crystal	space group	case	theory	remark	electron affinity (EA) [eV]	observed
ZrGeO₄	No. 119	(100) facet, 5.8 Å thin film	DFT-PBEsol	-	3.9	-
low cristobalite (SiO₂)	-	(001) facet, 7.0 Å thin film	DFT (LDA)	-	4.8	SiO2 (phase not stated): electron affinity = 0.9 eV
Cd₅S₃SeTe	No. 160	(112̄0) facet, 6.4 Å thin film	DFT-PBE	-	4.0	-
half-Heusler TiCoSb	F-43m	(110) surface, 10.4 Å film	DFT-PBE	-	4.1	-
HfSiO₄	No. 65	(010) facet, 13.0 Å thin film	DFT (LDA)	-	6.1	-
GaBAsSb	No. 160	(112̄0) facet, 7.7 Å thin film	DFT-PBEsol	-	4.3	-
TaPO₅	-	(100)-oriented film, thickness ≈ 10 Å, indices referred to the ordered cell, Se substituted for the outermost O	DFT-PBE	-	4.7	-
ZrPt3SeS7	-	sheet	HSE06@PBE	doubtful	4.9	-
t-ZrO₂	-	(100) facet, 3.6 Å thin film	vdW-DF	-	2.9	ZrO2 (phase not stated): electron affinity = 2.07 eV
CdS	-	(11-20) film, about 8 Å thick, with Te for the outermost S	DFT (LDA)	-	4.2	-
CuPt-ordered InGaAs2	R3m	(11-20) surface, 8.3 Å film	DFT-PBEsol	-	3.9	-
CdTe	-	(110) facet, 13.9 Å thin film	r²SCAN+D4	-	3.8	CdTe (cubic, F-43m): electron affinity = 4.28 eV
beta-AlGaO₃	No. 12	(001) facet, 11.2 Å thin film	PBE+D4	-	5.8	-
PtSnS₄	No. 10	freestanding sheet, 2 monolayers	vdW-DF-cx	-	5.0	-
CuPt-ordered In₂AsSb	-	(112̄0) facet, 4.5 Å thin film	DFT-PBEsol	-	3.7	-
SiGe	No. 12	(001) facet, H-passivated thin film, t = 13.4 Å	HSE06@PBE	-	3.4	-
Pt2SeSTe2	-	sheet	DFT-r2SCAN	doubtful	5.1	-
roquesite (InCuS₂)	-	(110) facet, 5.9 Å thin film	PBE+D4	-	4.2	InCuS2 (chalcopyrite, I-42d): electron affinity = 4.04 eV
Ta2O5	Cmmm	(010) surface, 13.0 Å film	DFT-PBEsol	-	4.7	Ta2O5 (phase not stated): electron affinity = 3.2 eV
HfSSe	P3m1	sheet, 3 layers	DFT-r2SCAN	doubtful	5.0	-
MoWSe₂Te₂	No. 6	freestanding sheet, 2 monolayers	rev-vdW-DF2	doubtful	4.0	-
Al₂Ge₂O₇	No. 15	(001) facet, 13.7 Å thin film	PBE0@PBE	-	3.6	-
SrGaSiH	P3m1	(11-20) surface, 8.4 Å film	DFT-PBEsol	-	3.4	-
Ti₂N₂O	No. 9	(010) facet, 7.7 Å thin film	DFT-PBEsol	-	4.6	-